{"formula": "Ba2Ru7O18", "sg": "P-1", "xc": "DFT-r2SCAN", "enthalpy of formation [eV/atom]": -1.5}
{"formula": "Cu2B2Se3S", "sg": "C2", "xc": "DFT-r2SCAN", "volume per atom [Å³/atom]": 16}
{"formula": "ScSbS3", "sg": "P2_1/m", "xc": "r2SCAN+rVV10", "lattice contribution to the thermal conductivity at room temperature, maximized over direction (Boltzmann equation, r2SCAN functional) [W/mK]": 8.73}
{"formula": "W2Mo5", "sg": "R-3m", "xc": "DFT-r2SCAN", "crystallographic density D_x [g/cm3]": 12.79, "energy relative to competing phases [meV atom⁻¹]": 2, "E_coh [eV/atom]": 6.30, "total DOS at the Fermi energy [per eV per atom]": 0.50}
{"formula": "YMgAg", "sg": "P-62m", "xc": "DFT-r2SCAN", "magnetic moment [μB per atom]": 0.0}
{"formula": "LaCoN3", "sg": "C2/m", "xc": "r2SCAN's bands fitted to HSE06's (with spin-orbit coupling)", "HSE06+SOC band gap of the bands used [eV]": 1.36}
{"formula": "Ti2ZnN MAX phase", "xc": "DFT-PBEsol", "300 K nanowire resistivity for a square cross section 8 nm on a side [μΩ·cm]": 39.6}
{"formula": "RbN3", "sg": "P4/mmm", "xc": "r2SCANh", "clamped-ion dielectric permittivity ε(∞)": 2.35, "minimum optical phonon frequency at q = 0 [1/cm]": 94, "highest zone-centre vibrational frequency including the LO shift [1/cm]": 2256}